Relaxed structures from a DFT study of these cases:
- an O vacancy with 2 N in place of 2 O beside it near the interface of amorphous HfO2 on amorphous Al2O3
- an O vacancy near the interface of amorphous HfO2 on amorphous Al2O3

They can include metastable forms and reference structures, such as a clean host or a free molecule. Learned potentials proposed many of the starting structures, and made any amorphous part.

A periodic cell (Al52Hf40N2O155, charge -1, net moment 1 μB), relaxed in r2SCAN:
249
Lattice="11 0 0 0 11 0 0 0 23.3476" pbc="T T T"
Al 3.317 7.17 0.001
O 0.766 4.535 0.147
Hf 0.061 6.571 0.207
Hf 4.695 2.333 0.446
Hf 1.176 9.492 0.373
O 9.685 3.095 0.517
O 3.762 5.457 0.509
O 2.405 0.164 0.572
O 7.168 7.295 0.633
Hf 8.177 1.861 0.833
Hf 4.519 10.01 0.95
O 1.764 7.577 1.145
O 10.113 8.273 1.142
Hf 8.108 8.977 1.098
O 4.43 7.835 1.314
O 8.614 0.005 1.504
O 7.489 4.973 1.573
O 0.986 1.945 1.691
O 6.329 9.859 1.755
Hf 5.325 5.831 1.874
O 4.403 1.19 2.015
O 5.061 3.781 1.971
O 10.229 5.721 2.038
Hf 0.083 3.793 2.145
O 0.944 9.736 2.415
O 7.058 1.769 2.635
O 3.486 9.952 2.653
Hf 2.34 0.711 2.773
O 1.659 4.378 3.043
Hf 2.879 8.018 3.039
Hf 10.665 8.154 3.168
O 8.41 8.982 3.175
Hf 8.392 5.235 3.325
O 3.886 6.292 3.316
Hf 7.343 10.874 3.383
O 9.538 3.477 3.514
O 6.595 6.436 3.498
Hf 5.248 2.633 3.671
O 1.227 7.058 3.693
O 3.429 1.837 4.135
O 9.367 6.892 4.244
O 7.076 3.955 4.344
O 1.213 0.802 4.442
O 8.932 0.51 4.483
O 4.47 4.234 4.612
Hf 2.533 5.204 4.621
O 6.295 9.702 4.697
Hf 7.399 7.904 4.755
O 3.122 8.537 4.928
Hf 8.363 2.473 5.027
O 10.736 9.047 4.974
O 6.41 1.519 5.12
Hf 10.728 0.007 5.478
O 1.842 3.519 5.565
Hf 5.645 5.517 5.711
O 5.663 7.546 5.831
O 7.658 6.04 5.869
O 4.107 0.217 6.024
Hf 4.547 9.236 6.024
Hf 2.565 1.607 6.094
O 1.22 6.027 6.09
O 10.227 2.02 6.16
O 9.952 5.051 6.211
Hf 10.385 7.136 6.199
O 8.506 8.558 6.274
O 3.721 5.851 6.465
O 1.346 10.961 6.83
O 8.027 3.114 6.89
O 4.261 2.756 6.973
Hf 0.571 4.088 7.028
Hf 5.586 1.169 7.152
O 0.8 8.143 7.388
O 9.83 10.545 7.411
O 7.656 0.725 7.488
O 6.172 4.94 7.591
Hf 8.321 5.04 7.568
O 5.811 10.043 7.649
Hf 2.459 6.884 7.732
Hf 7.853 9.739 7.689
O 1.552 2.393 7.804
O 3.612 8.641 7.84
Hf 9.346 1.712 8.032
O 9.467 6.869 7.981
O 9.975 3.713 8.435
Hf 0.585 9.89 8.39
O 1.396 5.255 8.452
O 3.804 0.711 8.588
Hf 4.736 3.946 8.651
O 5.926 2.276 8.867
O 3.981 5.853 9.235
O 10.945 0.81 9.292
Hf 4.262 9.872 9.412
O 8.351 9.129 9.468
Hf 2.179 1.608 9.582
O 3.025 3.499 9.739
O 8.324 5.381 9.662
O 2.071 10.298 9.74
O 8.707 2.062 9.94
O 2.08 7.258 9.937
Hf 9.352 7.279 9.996
O 5.754 8.391 9.963
O 10.895 8.708 10.013
O 5.916 10.863 10.325
Hf 1.972 5.205 10.401
Hf 9.515 3.856 10.509
O 0.609 3.661 10.573
O 5.518 3.877 10.683
Hf 5.68 1.781 10.822
Hf 4.513 7.035 10.785
O 10.602 5.987 10.979
O 3.771 1.399 11.144
Hf 10.131 0.729 11.193
O 3.6 8.882 11.174
Hf 7.152 9.471 11.229
Hf 1.505 8.888 11.372
O 1.294 1.381 11.504
O 8.287 7.719 11.721
O 6.108 6.327 11.789
O 8.282 0.116 11.875
Al 6.548 4.545 11.915
O 3.203 5.934 11.993
Al 0.745 3.004 12.249
O 10.966 10.162 12.206
N 9.938 2.459 12.261
Al 2.791 1.196 12.643
O 6.569 2.21 12.609
Al 10.872 6.178 12.736
O 1.155 7.431 12.818
O 0.805 4.712 12.984
O 6.395 9.271 12.991
Al 7.439 6.696 13.062
O 2.191 10.477 13.167
Al 8.306 1.369 13.342
O 2.241 2.825 13.302
O 9.277 5.98 13.492
O 4.314 0.715 13.594
Al 2.845 6.646 13.612
N 6.907 4.859 13.679
Al 0.393 10.675 13.907
O 3.574 8.257 13.999
Al 5.698 1.649 14.103
Al 3.65 10.076 14.217
O 9.659 0.46 14.262
Al 8.569 4.477 14.28
O 4.499 5.972 14.429
O 7.023 0.568 14.472
O 8.646 2.751 14.527
Al 1.588 4.095 14.593
Al 6.839 9.813 14.604
O 6.867 7.394 14.718
O 0.891 1.236 14.838
Al 10.275 2.126 15.047
Al 5.611 4.741 14.985
O 2.04 5.842 15.025
Al 4.958 7.641 15.005
O 0.041 9.568 15.198
O 5.354 2.942 15.283
O 10.851 3.912 15.281
O 5.216 9.551 15.354
O 8.281 9.312 15.546
O 3.103 10.864 15.723
O 2.431 3.224 15.938
O 8.509 5.223 15.926
Al 2.229 1.381 15.994
Al 8.233 7.537 15.955
Al 9.486 10.596 16.085
O 9.98 7.149 16.231
Al 10.297 5.255 16.476
Al 0.095 8.492 16.543
O 9.933 1.371 16.598
O 4.346 7.392 16.668
O 5.918 4.95 16.846
Al 2.347 6.307 16.764
Al 4.39 10.388 16.953
Al 5.577 2.503 17.068
O 5.298 0.843 17.23
O 1.671 7.947 17.157
O 0.8 5.551 17.326
O 7.312 2.912 17.4
Al 7.658 4.703 17.378
O 8.031 0.081 17.542
O 7.364 7.307 17.503
O 10.348 9.796 17.548
Al 8.592 1.718 17.621
O 2.508 1.594 17.709
Al 2.589 3.426 17.733
Al 5.614 7.729 17.826
O 3.234 5.222 17.864
O 9.708 4.445 18.018
O 5.549 9.448 18.048
O 3 10.126 18.163
O 4.454 3.224 18.363
Al 4.938 5.045 18.399
Al 2.157 8.719 18.665
Al 6.94 10.343 18.665
O 1.251 3.581 18.944
Al 0.244 5.059 19.009
O 7.68 5.213 19.084
Al 2.714 0.557 19.21
O 9.16 2.14 19.207
O 5.337 6.642 19.159
Al 10.697 10.453 19.16
Al 8.024 7.076 19.277
O 0.889 0.683 19.532
O 9.729 7.011 19.527
O 7.669 8.956 19.525
Al 8.887 3.929 19.634
O 0.696 9.061 19.618
O 1.146 6.32 19.927
O 3.08 7.979 19.94
O 6.734 0.504 20.093
Al 1.047 2.342 20.193
O 5.404 4.487 20.238
O 2.804 2.031 20.262
Al 4.029 3.26 20.337
Al 0.044 7.636 20.428
O 9.488 10.847 20.379
O 3.801 10.688 20.523
Al 8.29 1.354 20.565
O 10.354 4.295 20.575
Al 2.716 6.351 20.754
O 7.912 3.144 20.941
Al 5.741 6.14 20.966
O 7.264 7.054 20.999
O 3.022 4.568 21.095
Al 3.991 8.947 21.145
Al 5.297 0.372 21.243
Al 7.26 8.791 21.226
O 5.106 2.303 21.4
O 5.672 9.434 21.576
Al 6.411 3.545 21.659
O 4.336 7.005 21.707
O 0.503 2.424 21.908
Al 9.572 10.666 22.119
O 0.111 8.134 22.153
O 8.49 1.038 22.331
Al 10.392 3.883 22.356
O 6.392 5.155 22.413
O 1.949 6.36 22.395
O 8.425 9.348 22.438
O 9.445 5.561 22.733
O 3.113 8.992 22.779
Al 2.517 4.58 22.868
O 0.087 10.979 22.922
O 5.134 0.452 23.024
O 2.825 2.816 23.222
Al 1.345 1.555 23.297
O 6.631 2.757 23.315
Al 7.78 5.765 23.336

A periodic cell (Al52Hf40N2O155), relaxed in r2SCAN:
249
Lattice="11 0 0 0 11 0 0 0 23.3476" pbc="T T T"
Al 3.315 7.147 0
O 0.777 4.508 0.138
Hf 0.064 6.547 0.208
Hf 1.202 9.479 0.37
Hf 4.725 2.328 0.469
O 9.702 3.057 0.502
O 3.77 5.446 0.518
O 2.43 0.146 0.562
O 7.159 7.281 0.562
Hf 8.195 1.828 0.812
Hf 4.534 9.982 0.941
O 1.77 7.564 1.136
Hf 8.104 8.94 1.104
O 10.12 8.257 1.151
O 4.437 7.831 1.303
O 8.627 10.98 1.49
O 7.485 4.999 1.55
O 1.014 1.933 1.691
O 6.34 9.834 1.762
Hf 5.345 5.837 1.872
O 4.409 1.213 2.039
O 5.087 3.788 1.979
O 10.218 5.684 2.017
Hf 0.082 3.772 2.144
O 0.977 9.748 2.41
O 7.067 1.765 2.634
O 3.513 9.968 2.645
Hf 2.375 0.732 2.791
O 1.656 4.387 3.038
Hf 2.895 8.051 3.055
Hf 10.681 8.217 3.174
O 8.436 9.005 3.179
Hf 8.416 5.264 3.293
O 3.9 6.323 3.321
Hf 7.385 10.884 3.361
O 9.544 3.491 3.514
O 6.615 6.487 3.482
Hf 5.268 2.657 3.702
O 1.239 7.101 3.694
O 3.459 1.854 4.176
O 9.389 6.93 4.236
O 7.101 4.006 4.335
O 8.928 0.56 4.502
O 1.234 0.859 4.452
O 4.484 4.27 4.624
Hf 2.544 5.234 4.588
O 6.324 9.775 4.713
Hf 7.413 7.946 4.763
O 3.16 8.633 4.933
O 10.752 9.119 4.971
Hf 8.359 2.528 5.063
O 6.416 1.628 5.215
Hf 10.738 0.087 5.474
O 1.885 3.565 5.587
Hf 5.638 5.583 5.716
O 7.655 6.103 5.863
O 5.681 7.63 5.854
Hf 4.579 9.345 6.04
O 4.154 0.339 6.121
O 1.231 6.088 6.063
Hf 2.588 1.667 6.16
O 10.219 2.078 6.178
O 9.96 5.117 6.194
Hf 10.4 7.209 6.183
O 8.527 8.634 6.268
O 3.717 5.981 6.393
O 1.35 0.045 6.844
O 8.027 3.188 6.932
Hf 0.597 4.185 7.004
O 4.329 2.918 7.081
Hf 5.617 1.334 7.276
O 0.816 8.221 7.374
O 9.834 10.639 7.419
Hf 8.309 5.117 7.542
O 7.673 0.838 7.632
O 6.173 5.054 7.607
Hf 2.498 6.979 7.653
Hf 7.843 9.84 7.665
O 5.809 10.184 7.691
O 1.51 2.468 7.847
O 3.599 8.753 7.855
O 9.458 6.921 7.957
Hf 9.405 1.772 8.09
O 10.041 3.796 8.385
O 1.399 5.399 8.441
Hf 0.562 9.98 8.393
O 3.745 0.911 8.638
Hf 4.817 4.045 8.779
O 5.948 2.411 9.101
O 3.954 5.96 9.214
O 10.899 0.856 9.422
O 8.319 9.209 9.435
Hf 4.219 10.098 9.41
Hf 2.052 1.751 9.685
O 3.066 3.572 9.702
O 8.303 5.447 9.675
O 2.022 10.445 9.747
Hf 9.334 7.4 9.937
O 5.703 8.539 9.889
O 10.92 8.706 9.932
O 8.839 2.23 10.014
O 2.187 7.353 10.119
Hf 2.062 5.263 10.336
O 5.784 0.016 10.432
Hf 9.653 4.092 10.372
O 0.758 3.657 10.498
Hf 4.375 7.333 10.711
O 10.632 6.037 10.855
Hf 5.499 1.94 11.099
O 5.292 3.993 11.051
O 3.577 9.142 11.199
Hf 7.072 9.574 11.186
O 3.567 1.471 11.291
Hf 10.014 1.005 11.388
Hf 1.456 9.046 11.352
O 8.245 7.741 11.644
O 1.076 1.515 11.741
O 8.179 0.243 11.829
O 5.846 6.71 11.937
O 3.403 5.831 12.011
O 10.866 10.18 12.062
N 9.862 3.208 12.277
Al 0.757 3.278 12.283
Al 5.266 5.114 12.47
Al 10.816 6.256 12.613
Al 2.63 1.227 12.809
O 1.056 7.535 12.789
O 6.356 1.862 12.892
O 1.042 5.01 12.884
Al 7.442 6.622 12.91
O 6.389 9.35 12.946
O 2.062 10.373 13.132
O 9.252 5.923 13.324
O 2.212 2.952 13.351
N 6.937 4.791 13.353
Al 2.496 6.559 13.449
Al 7.988 1.201 13.472
Al 8.654 4.143 13.513
O 9.813 0.802 13.636
O 4.074 0.649 13.81
Al 0.288 10.667 13.809
O 3.479 8.026 13.916
Al 3.501 9.887 14.202
O 4.719 5.649 14.265
Al 5.549 1.308 14.534
O 8.518 2.681 14.507
O 6.828 7.36 14.612
Al 6.795 9.505 14.635
O 7.054 0.29 14.691
Al 1.686 4.035 14.71
O 0.905 1.171 14.808
Al 10.234 2.1 14.905
Al 4.887 7.398 14.876
Al 5.995 4.612 14.975
O 2.172 5.763 15.041
O 10.894 3.844 15.168
O 10.795 9.649 15.167
O 5.484 2.939 15.263
O 5.086 9.367 15.266
O 8.235 9.109 15.627
O 2.868 10.534 15.753
O 8.427 5.312 15.891
Al 8.245 7.259 15.903
Al 2.221 1.197 16.005
O 2.471 3.069 15.978
O 10.066 7.081 16.085
O 9.742 1.162 16.341
Al 10.265 5.197 16.342
Al 9.311 10.37 16.322
Al 0.113 8.461 16.443
O 5.13 0.844 16.547
O 4.369 7.198 16.586
Al 2.38 6.228 16.781
Al 4.327 10.26 16.84
O 5.985 4.859 16.861
Al 5.566 2.482 17
O 1.679 7.893 17.111
O 0.786 5.459 17.249
O 7.302 2.798 17.407
Al 7.736 4.612 17.362
O 7.379 7.249 17.494
Al 8.589 1.627 17.562
O 10.371 9.664 17.605
O 8.025 10.967 17.61
O 2.531 1.439 17.719
Al 5.634 7.657 17.746
Al 2.625 3.283 17.752
O 9.674 4.317 17.897
O 3.242 5.111 17.892
O 5.584 9.427 17.928
O 3.065 10.029 18.201
O 4.483 3.09 18.333
Al 4.972 4.971 18.379
Al 2.163 8.636 18.649
Al 6.973 10.178 18.733
O 1.23 3.479 18.889
Al 0.245 4.982 18.932
O 9.203 2.023 19.142
O 7.713 5.118 19.076
O 5.368 6.599 19.12
Al 2.717 0.459 19.248
Al 10.727 10.346 19.213
Al 8.025 6.965 19.264
O 9.745 6.906 19.471
O 0.895 0.598 19.562
Al 8.901 3.818 19.586
O 7.67 8.826 19.571
O 0.73 8.966 19.643
O 1.158 6.226 19.884
O 3.099 7.899 19.918
O 6.723 0.421 20.057
O 2.803 1.981 20.241
Al 1.039 2.284 20.186
O 5.391 4.43 20.188
Al 4.029 3.203 20.349
Al 0.042 7.527 20.41
O 9.479 10.751 20.377
Al 8.302 1.263 20.523
O 10.36 4.201 20.521
O 3.816 10.631 20.543
Al 2.717 6.286 20.738
O 7.899 3.036 20.858
Al 5.735 6.073 20.942
O 7.29 6.94 21.018
O 3.03 4.513 21.103
Al 4.003 8.873 21.138
Al 5.312 0.315 21.26
Al 7.264 8.671 21.281
O 5.122 2.243 21.379
Al 6.431 3.47 21.627
O 5.686 9.374 21.578
O 4.351 6.96 21.695
O 0.528 2.389 21.907
O 0.071 8.057 22.128
Al 9.574 10.61 22.127
O 8.499 0.993 22.304
Al 10.413 3.852 22.339
O 6.382 5.074 22.378
O 1.958 6.332 22.379
O 8.426 9.301 22.452
O 9.455 5.51 22.703
O 3.118 8.958 22.761
Al 2.531 4.557 22.878
O 0.095 10.934 22.909
O 5.168 0.429 23.038
O 2.857 2.795 23.227
Al 1.382 1.543 23.3
O 6.657 2.721 23.295
Al 7.773 5.737 23.275

A periodic cell (Al52Hf40N2O155), relaxed in r2SCAN:
249
Lattice="11 0 0 0 11 0 0 0 23.3476" pbc="T T T"
O 0.777 4.521 0.141
Hf 0.074 6.559 0.225
Hf 1.201 9.49 0.363
Hf 4.715 2.331 0.453
O 9.695 3.079 0.503
O 3.784 5.455 0.509
O 2.426 0.16 0.557
O 7.161 7.265 0.627
Hf 8.188 1.847 0.813
Hf 4.534 9.996 0.943
O 1.78 7.584 1.139
Hf 8.103 8.948 1.084
O 10.115 8.263 1.152
O 4.443 7.839 1.304
O 8.624 10.991 1.481
O 7.496 4.977 1.583
O 1.002 1.938 1.687
O 6.342 9.841 1.754
Hf 5.356 5.841 1.867
O 4.412 1.203 2.024
O 5.084 3.787 1.968
O 10.219 5.689 2.027
Hf 0.082 3.779 2.143
O 0.962 9.771 2.403
O 7.071 1.77 2.635
O 3.505 9.966 2.649
Hf 2.365 0.728 2.777
O 1.665 4.393 3.022
Hf 2.902 8.042 3.05
Hf 10.683 8.229 3.174
O 8.437 9.004 3.168
Hf 8.425 5.261 3.326
O 3.908 6.318 3.313
Hf 7.386 10.882 3.354
O 9.551 3.491 3.529
O 6.609 6.467 3.512
Hf 5.267 2.65 3.681
O 1.238 7.107 3.679
O 3.453 1.854 4.151
O 9.403 6.935 4.238
O 7.098 3.995 4.352
O 8.936 0.547 4.496
O 1.241 0.84 4.455
O 4.492 4.263 4.6
Hf 2.556 5.219 4.581
O 6.327 9.759 4.699
Hf 7.433 7.947 4.76
O 3.164 8.587 4.942
O 10.754 9.108 4.982
Hf 8.37 2.511 5.058
O 6.419 1.604 5.191
Hf 10.741 0.072 5.484
O 1.88 3.551 5.565
Hf 5.679 5.574 5.664
O 7.697 6.085 5.848
O 5.702 7.612 5.852
Hf 4.591 9.319 6.025
O 4.156 0.309 6.074
Hf 2.584 1.643 6.123
O 1.247 6.078 6.05
O 10.232 2.064 6.169
O 9.976 5.105 6.212
Hf 10.405 7.193 6.194
O 8.53 8.619 6.281
O 3.745 5.928 6.398
O 1.354 0.02 6.848
O 8.048 3.173 6.926
O 4.322 2.889 7.008
Hf 0.607 4.16 7.002
Hf 5.624 1.297 7.213
O 0.823 8.2 7.379
O 9.838 10.616 7.428
O 7.671 0.807 7.583
O 6.203 5.052 7.572
Hf 8.331 5.096 7.564
Hf 2.518 6.962 7.63
Hf 7.855 9.81 7.687
O 5.816 10.159 7.669
O 1.54 2.453 7.818
O 3.623 8.728 7.85
O 9.467 6.907 7.978
Hf 9.397 1.753 8.079
O 10.062 3.763 8.408
O 1.411 5.388 8.427
Hf 0.574 9.953 8.403
O 3.783 0.88 8.588
Hf 4.786 4.05 8.649
O 5.959 2.451 9
O 3.965 5.947 9.179
O 10.929 0.852 9.391
Hf 4.254 10.081 9.395
O 8.35 9.174 9.455
Hf 2.103 1.716 9.641
O 3.096 3.557 9.67
O 8.339 5.399 9.702
O 2.057 10.407 9.732
O 5.729 8.516 9.882
O 8.782 2.174 9.969
Hf 9.354 7.339 9.972
O 10.942 8.676 9.965
O 2.212 7.333 10.103
Hf 2.081 5.239 10.311
O 5.856 0.008 10.379
Hf 9.676 3.983 10.421
O 0.797 3.646 10.491
Hf 4.392 7.311 10.676
O 10.644 5.982 10.913
Hf 5.585 1.977 10.958
O 5.319 4.007 11.042
O 3.673 1.458 11.201
O 3.607 9.115 11.189
Hf 7.107 9.566 11.192
Hf 10.078 0.932 11.352
Hf 1.492 8.996 11.37
O 1.215 1.425 11.641
O 8.233 7.718 11.66
O 8.233 0.195 11.828
O 3.396 5.815 12.003
O 5.84 6.689 11.954
O 10.946 10.136 12.123
N 9.967 2.882 12.186
Al 0.814 3.142 12.247
Al 5.233 5.102 12.465
Al 2.735 1.185 12.713
O 6.51 2.002 12.742
Al 10.848 6.169 12.67
O 1.133 7.436 12.794
Al 7.401 6.635 12.925
O 0.965 4.841 12.965
O 6.399 9.367 12.96
O 2.142 10.401 13.187
O 2.278 2.87 13.336
O 9.217 5.901 13.341
Al 8.115 1.283 13.393
N 6.791 4.808 13.543
Al 2.648 6.597 13.514
O 4.239 0.644 13.651
O 9.817 0.709 13.727
O 3.552 8.112 13.929
Al 0.343 10.661 13.853
Al 8.468 4.396 14.092
Al 5.655 1.476 14.21
Al 3.618 9.972 14.218
O 4.551 5.7 14.262
O 8.57 2.703 14.5
O 7.034 0.433 14.626
Al 1.644 4.065 14.63
O 6.841 7.368 14.624
Al 6.808 9.656 14.626
O 0.909 1.185 14.841
Al 10.264 2.095 14.9
Al 4.939 7.478 14.888
O 2.101 5.809 15.042
Al 5.704 4.575 15.061
O 10.882 3.851 15.209
O 10.865 9.631 15.207
O 5.151 9.426 15.318
O 5.372 2.796 15.377
O 8.247 9.197 15.593
O 3.089 10.775 15.744
O 8.483 5.192 15.801
Al 8.239 7.372 15.874
Al 2.223 1.312 16.008
O 2.447 3.163 15.963
O 10.022 7.078 16.109
Al 9.362 10.417 16.339
O 9.789 1.205 16.376
Al 10.313 5.192 16.383
Al 0.107 8.443 16.48
O 4.355 7.186 16.552
O 5.956 4.895 16.848
Al 2.392 6.255 16.776
Al 4.357 10.28 16.965
O 1.683 7.908 17.125
Al 5.601 2.356 17.152
Al 7.722 4.66 17.346
O 0.799 5.501 17.29
O 5.376 0.672 17.353
O 7.324 2.846 17.401
O 7.389 7.188 17.441
Al 8.61 1.66 17.57
O 10.372 9.656 17.624
O 8.065 10.994 17.601
O 2.551 1.524 17.715
Al 5.624 7.581 17.728
Al 2.607 3.359 17.75
O 9.663 4.389 17.915
O 3.247 5.144 17.893
O 5.515 9.288 17.98
O 2.982 10.06 18.179
O 4.485 3.14 18.371
Al 4.97 4.955 18.413
Al 6.83 10.3 18.624
Al 2.139 8.652 18.673
O 1.22 3.519 18.906
Al 0.237 5.022 18.971
O 7.688 5.154 19.068
O 5.359 6.573 19.118
Al 2.721 0.501 19.227
O 9.205 2.068 19.153
Al 8.019 7.031 19.247
Al 10.718 10.369 19.221
O 0.89 0.631 19.526
O 9.735 6.962 19.48
O 7.626 8.914 19.469
Al 8.878 3.859 19.595
O 0.722 8.996 19.676
O 1.148 6.264 19.912
O 3.103 7.918 19.917
O 6.723 0.453 20.073
Al 1.033 2.3 20.181
O 5.395 4.444 20.238
O 2.792 1.998 20.255
Al 4.019 3.219 20.369
Al 0.03 7.561 20.437
O 9.486 10.786 20.391
Al 8.297 1.285 20.523
O 10.337 4.252 20.53
O 3.817 10.653 20.514
Al 2.721 6.311 20.748
O 7.889 3.061 20.864
Al 5.758 6.107 20.95
O 7.278 7.027 20.973
O 3.016 4.534 21.101
Al 4.008 8.9 21.127
Al 7.265 8.768 21.186
Al 5.308 0.337 21.252
O 5.108 2.265 21.406
Al 6.425 3.504 21.636
O 5.681 9.408 21.569
O 4.356 6.976 21.693
O 0.511 2.41 21.898
Al 9.566 10.639 22.138
O 0.084 8.083 22.153
O 8.492 1.02 22.309
Al 10.408 3.875 22.34
O 6.432 5.12 22.38
O 1.964 6.349 22.391
O 8.413 9.319 22.429
O 9.463 5.538 22.718
O 3.125 8.975 22.758
Al 2.53 4.572 22.88
O 0.094 10.958 22.911
O 5.165 0.438 23.034
O 2.844 2.807 23.225
Al 1.366 1.552 23.292
O 6.649 2.749 23.302
Al 7.798 5.737 23.329
Al 3.329 7.163 23.344
